Relaxed structures from a DFT study of the ligand transfer F* + AlH(CH3)2 → H* + AlF(CH3)2, which hands H to a top Ga atom (originally bonded to 3 F and 2 O) on fluorinated β-Ga2O3(010), with 11.6 F per nm²

They can include metastable forms and reference structures, such as a clean host or a free molecule. Learned potentials proposed many of the starting structures, and made any amorphous part.

A slab (AlC2F32Ga48H7O56), relaxed in r2SCAN+rVV10 with the first 48 atoms held:
146
Lattice="11.595 0 0 -2.9132 11.8541 0 0 0 27.5" pbc="T T F"
F 0.421 1.846 6.002
F 6.207 1.847 6.006
F 2.45 10.017 6.001
F 8.243 10.016 6
F 1.438 5.93 6.186
F 7.235 5.929 6.186
F 4.337 5.929 6.371
F 10.134 5.93 6.371
Ga 0.072 5.023 7.224
Ga 5.868 5.022 7.224
Ga 2.802 6.839 7.224
Ga 8.6 6.838 7.224
F 1.545 0.019 7.572
F 7.342 0.02 7.572
Ga 1.18 1.976 7.566
Ga 6.975 1.976 7.567
O 1.456 3.825 7.609
F 4.438 3.794 7.647
O 7.253 3.825 7.608
F 10.237 3.793 7.646
O 1.418 8.035 7.608
O 7.216 8.034 7.609
F -1.565 8.067 7.646
F 4.232 8.066 7.645
Ga 1.692 9.885 7.566
Ga 7.489 9.884 7.566
F 1.327 11.842 7.574
F 7.126 11.844 7.573
O 0.003 5.939 8.832
O 2.871 5.923 8.832
O 5.801 5.938 8.832
O 8.669 5.922 8.832
O 2.711 2.022 8.922
O 8.508 2.022 8.923
Ga 2.882 4.02 8.894
Ga 8.68 4.019 8.893
Ga -0.009 7.841 8.893
Ga 5.79 7.84 8.894
O 0.161 9.838 8.921
O 5.959 9.839 8.92
Ga 4.268 1.071 9.055
Ga 10.066 1.071 9.054
O 0.104 1.823 9.086
O 5.9 1.823 9.087
O 2.77 10.037 9.085
O 8.567 10.038 9.085
Ga -1.396 10.79 9.053
Ga 4.402 10.79 9.053
Ga -0.045 4.859 10.335
Ga 5.757 4.851 10.326
Ga 2.915 7.009 10.325
Ga 8.713 7.004 10.327
O 4.149 3.974 10.382
O 9.946 3.973 10.393
O -1.277 7.888 10.382
O 4.516 7.898 10.377
O 1.53 3.857 10.471
O 7.331 3.854 10.469
O 1.34 8.009 10.472
O 7.137 8.007 10.469
O 4.261 0.062 10.59
O 10.066 0.053 10.578
Ga 1.341 1.865 10.56
Ga 7.136 1.865 10.562
Ga 1.534 10.006 10.56
Ga 7.331 9.996 10.557
O -1.394 11.804 10.579
O 4.414 11.804 10.577
Ga 2.964 4.078 11.898
Ga 8.766 4.073 11.922
O 0.038 5.859 11.896
O 5.845 5.876 11.869
O 2.814 5.996 11.872
O 8.624 5.997 11.879
Ga -0.091 7.782 11.898
Ga 5.695 7.788 11.894
O 2.778 2.08 11.979
O 8.577 2.076 11.985
O 0.099 9.783 11.985
O 5.894 9.781 11.985
Ga 4.352 1.078 12.145
Ga 10.154 1.089 12.103
O 5.967 1.938 12.077
O 0.169 1.96 12.086
O 2.709 9.912 12.08
O 8.505 9.893 12.077
Ga -1.482 10.768 12.103
Ga 4.319 10.781 12.11
O 4.196 4.091 13.38
Ga 0.006 4.823 13.424
Ga 5.821 4.851 13.397
Ga 2.842 7.008 13.406
Ga 8.651 7.033 13.394
O -1.325 7.822 13.382
O 4.462 7.797 13.379
O 1.584 3.902 13.529
O 7.377 3.909 13.475
O 9.963 4.081 13.451
O 1.286 7.963 13.523
O 7.082 7.961 13.524
O 10.13 0.038 13.608
Ga 1.451 1.862 13.554
Ga 7.213 1.865 13.566
Ga 1.448 10.004 13.554
Ga 7.244 9.989 13.552
O -1.46 11.805 13.616
O 4.365 11.81 13.63
O 4.317 0.044 13.66
O 2.809 2.09 14.849
F 5.733 2.09 14.811
F -0.02 2.058 14.881
O 8.586 2.107 14.878
Ga 3.081 3.945 14.884
Ga 8.739 3.992 14.929
F 0.103 5.946 14.88
F 2.784 5.92 14.875
F 5.907 5.954 14.863
F 8.664 5.971 14.885
Ga -0.187 7.896 14.876
Ga 5.593 7.89 14.879
O 0.123 9.759 14.907
F 2.92 9.787 14.874
O 5.913 9.75 14.894
F 8.719 9.786 14.879
Ga 10.028 1.057 15.166
Ga -1.342 10.801 15.181
Ga 4.468 10.796 15.196
Ga 4.225 1.004 15.31
F 9.942 4.041 16.406
F 3.856 4.072 16.438
F 7.527 4.175 16.39
F -1.016 7.795 16.409
F 4.715 7.808 16.383
F 10.176 0.026 16.54
H 4.435 0.286 16.62
F -1.397 11.809 16.579
F 4.174 11.778 16.583
Al 8.696 4.158 17.8
H 9 6.693 17.851
H 8.473 1.597 17.971
C 8.732 5.924 18.579
C 8.629 2.429 18.662
H 7.748 6.182 18.985
H 9.54 2.212 19.228
H 7.803 2.396 19.378
H 9.443 6.004 19.405

A slab (AlC2F32Ga48H7O56), relaxed in r2SCAN+rVV10 with the first 48 atoms held:
146
Lattice="11.595 0 0 -2.9132 11.8541 0 0 0 27.5" pbc="T T F"
F 0.421 1.846 6.002
F 6.207 1.847 6.006
F 2.45 10.017 6.001
F 8.243 10.016 6
F 1.438 5.93 6.186
F 7.235 5.929 6.186
F 4.337 5.929 6.371
F 10.134 5.93 6.371
Ga 0.072 5.023 7.224
Ga 5.868 5.022 7.224
Ga 2.802 6.839 7.224
Ga 8.6 6.838 7.224
F 1.545 0.019 7.572
F 7.342 0.02 7.572
Ga 1.18 1.976 7.566
Ga 6.975 1.976 7.567
O 1.456 3.825 7.609
F 4.438 3.794 7.647
O 7.253 3.825 7.608
F 10.237 3.793 7.646
O 1.418 8.035 7.608
O 7.216 8.034 7.609
F -1.565 8.067 7.646
F 4.232 8.066 7.645
Ga 1.692 9.885 7.566
Ga 7.489 9.884 7.566
F 1.327 11.842 7.574
F 7.126 11.844 7.573
O 0.003 5.939 8.832
O 2.871 5.923 8.832
O 5.801 5.938 8.832
O 8.669 5.922 8.832
O 2.711 2.022 8.922
O 8.508 2.022 8.923
Ga 2.882 4.02 8.894
Ga 8.68 4.019 8.893
Ga -0.009 7.841 8.893
Ga 5.79 7.84 8.894
O 0.161 9.838 8.921
O 5.959 9.839 8.92
Ga 4.268 1.071 9.055
Ga 10.066 1.071 9.054
O 0.104 1.823 9.086
O 5.9 1.823 9.087
O 2.77 10.037 9.085
O 8.567 10.038 9.085
Ga -1.396 10.79 9.053
Ga 4.402 10.79 9.053
Ga -0.041 4.853 10.327
Ga 5.753 4.858 10.334
Ga 2.913 7.009 10.325
Ga 8.714 7.005 10.326
O 4.148 3.976 10.391
O 9.948 3.97 10.383
O -1.281 7.897 10.379
O 4.521 7.89 10.38
O 1.533 3.855 10.467
O 7.329 3.856 10.472
O 1.339 8.011 10.469
O 7.138 8.006 10.473
O 4.268 0.06 10.589
O 10.059 0.056 10.58
Ga 1.344 1.866 10.56
Ga 7.133 1.864 10.563
Ga 1.534 10.004 10.559
Ga 7.33 9.999 10.559
O -1.389 11.803 10.577
O 4.409 11.804 10.579
Ga 2.969 4.076 11.918
Ga 8.762 4.074 11.9
O 0.039 5.873 11.874
O 5.844 5.863 11.891
O 2.819 6 11.873
O 8.621 5.994 11.877
Ga -0.098 7.788 11.895
Ga 5.701 7.783 11.898
O 2.784 2.074 11.976
O 8.573 2.081 11.987
O 0.097 9.782 11.986
O 5.896 9.781 11.984
Ga 4.354 1.079 12.14
Ga 10.152 1.089 12.108
O 0.175 1.941 12.082
O 5.962 1.957 12.08
O 2.711 9.901 12.078
O 8.503 9.905 12.081
Ga -1.481 10.775 12.105
Ga 4.319 10.776 12.108
O 4.162 4.107 13.44
O 9.997 4.066 13.388
Ga 0.025 4.842 13.398
Ga 5.804 4.831 13.423
Ga 2.851 7.023 13.396
Ga 8.643 7.018 13.403
O -1.335 7.81 13.381
O 4.472 7.808 13.383
O 1.58 3.9 13.47
O 7.384 3.911 13.529
O 1.285 7.96 13.52
O 7.084 7.964 13.527
O 4.326 0.034 13.648
O 10.12 0.049 13.622
Ga 1.455 1.858 13.554
Ga 7.212 1.869 13.566
Ga 1.448 9.994 13.553
Ga 7.243 10 13.555
O -1.453 11.803 13.624
O 4.357 11.812 13.623
O 2.833 2.096 14.837
F 5.741 2.087 14.823
F -0.026 2.064 14.865
O 8.565 2.104 14.891
Ga 2.957 3.969 14.924
Ga 8.864 3.97 14.884
F 5.911 5.945 14.884
F 8.589 5.93 14.877
F 0.1 5.953 14.856
F 2.852 5.962 14.884
Ga -0.198 7.892 14.879
Ga 5.607 7.893 14.878
O 0.124 9.753 14.908
F 2.925 9.782 14.875
O 5.911 9.757 14.894
F 8.715 9.792 14.881
Ga 10.024 1.068 15.189
Ga -1.341 10.794 15.187
Ga 4.466 10.804 15.191
Ga 4.229 0.991 15.29
F 1.707 4.147 16.363
F 4.124 4.08 16.422
F 9.689 4.067 16.415
F -1.071 7.801 16.387
F 4.778 7.793 16.41
F 10.193 0.034 16.556
H 4.441 0.27 16.598
F -1.38 11.806 16.584
F 4.178 11.784 16.579
H 2.954 6.774 17.704
Al 2.85 4.228 17.785
H 2.64 1.685 18.069
C 2.827 6.026 18.489
C 2.827 2.538 18.727
H 1.877 6.231 18.994
H 3.618 6.201 19.222
H 3.764 2.346 19.258
H 2.034 2.526 19.481

A slab (F31Ga48HO56), relaxed in r2SCAN+rVV10 with the first 48 atoms held:
136
Lattice="11.595 0 0 -2.9132 11.8541 0 0 0 27.5" pbc="T T F"
F 0.421 1.846 6.002
F 6.207 1.847 6.006
F 2.45 10.017 6.001
F 8.243 10.016 6
F 1.438 5.93 6.186
F 7.235 5.929 6.186
F 4.337 5.929 6.371
F 10.134 5.93 6.371
Ga 0.072 5.023 7.224
Ga 5.868 5.022 7.224
Ga 2.802 6.839 7.224
Ga 8.6 6.838 7.224
F 1.545 0.019 7.572
F 7.342 0.02 7.572
Ga 1.18 1.976 7.566
Ga 6.975 1.976 7.567
O 1.456 3.825 7.609
F 4.438 3.794 7.647
O 7.253 3.825 7.608
F 10.237 3.793 7.646
O 1.418 8.035 7.608
O 7.216 8.034 7.609
F -1.565 8.067 7.646
F 4.232 8.066 7.645
Ga 1.692 9.885 7.566
Ga 7.489 9.884 7.566
F 1.327 11.842 7.574
F 7.126 11.844 7.573
O 0.003 5.939 8.832
O 2.871 5.923 8.832
O 5.801 5.938 8.832
O 8.669 5.922 8.832
O 2.711 2.022 8.922
O 8.508 2.022 8.923
Ga 2.882 4.02 8.894
Ga 8.68 4.019 8.893
Ga -0.009 7.841 8.893
Ga 5.79 7.84 8.894
O 0.161 9.838 8.921
O 5.959 9.839 8.92
Ga 4.268 1.071 9.055
Ga 10.066 1.071 9.054
O 0.104 1.823 9.086
O 5.9 1.823 9.087
O 2.77 10.037 9.085
O 8.567 10.038 9.085
Ga -1.396 10.79 9.053
Ga 4.402 10.79 9.053
Ga -0.041 4.855 10.328
Ga 5.756 4.854 10.327
Ga 2.913 7.008 10.327
Ga 8.712 7.005 10.328
O 4.152 3.973 10.378
O 9.95 3.97 10.38
O -1.279 7.892 10.38
O 4.518 7.893 10.378
O 1.532 3.853 10.47
O 7.33 3.853 10.472
O 1.34 8.011 10.471
O 7.138 8.008 10.471
O 4.265 0.062 10.592
O 10.063 0.056 10.581
Ga 1.343 1.862 10.561
Ga 7.135 1.861 10.563
Ga 1.533 10.006 10.561
Ga 7.33 9.998 10.559
O -1.391 11.802 10.579
O 4.411 11.802 10.579
Ga 2.972 4.073 11.898
Ga 8.771 4.07 11.899
O 0.05 5.869 11.878
O 5.856 5.873 11.874
O 2.819 5.994 11.874
O 8.624 5.992 11.879
Ga -0.097 7.787 11.898
Ga 5.696 7.787 11.897
O 2.782 2.077 11.979
O 8.576 2.079 11.987
O 0.095 9.781 11.988
O 5.891 9.78 11.988
Ga 4.354 1.076 12.148
Ga 10.154 1.088 12.111
O 0.174 1.949 12.085
O 5.967 1.944 12.081
O 2.705 9.91 12.083
O 8.5 9.902 12.082
Ga -1.484 10.772 12.107
Ga 4.316 10.78 12.112
O 4.214 4.085 13.37
O 10.014 4.06 13.378
Ga 0.042 4.838 13.403
Ga 5.839 4.848 13.403
Ga 2.839 7.005 13.409
Ga 8.64 7.017 13.405
O -1.336 7.802 13.382
O 4.461 7.789 13.381
O 1.602 3.9 13.518
O 7.401 3.909 13.521
O 1.28 7.957 13.525
O 7.077 7.957 13.528
O 10.118 0.048 13.624
Ga 1.448 1.86 13.559
Ga 7.208 1.866 13.571
Ga 1.444 10 13.559
Ga 7.239 9.996 13.558
O -1.46 11.803 13.622
O 4.358 11.81 13.631
O 4.315 0.042 13.664
F 5.725 2.089 14.816
F -0.034 2.062 14.874
O 2.804 2.092 14.854
O 8.56 2.107 14.896
Ga 3.105 3.941 14.878
Ga 8.883 3.966 14.878
F 0.094 5.94 14.872
F 2.781 5.906 14.874
F 5.9 5.941 14.879
F 8.585 5.919 14.876
Ga -0.203 7.89 14.88
Ga 5.589 7.888 14.881
O 5.905 9.748 14.895
O 0.116 9.752 14.908
F 2.917 9.784 14.873
F 8.711 9.787 14.878
Ga 10.015 1.065 15.194
Ga -1.347 10.795 15.188
Ga 4.462 10.797 15.199
Ga 4.217 1 15.317
F 3.959 4.064 16.391
F 9.779 4.053 16.371
F -1.089 7.798 16.379
F 4.697 7.804 16.376
F 10.165 0.014 16.55
H 4.425 0.277 16.623
F -1.4 11.813 16.577
F 4.164 11.787 16.576
